Calculated properties

Task: estimate the HSE result for a neutral Al vacancy in In3AlN2P2 in Amm2 (32-atom cell, from the pure elements) (remark: doubtful: it includes the strain energy of another functional's geometry).
Answer: formation enthalpy 4.16 eV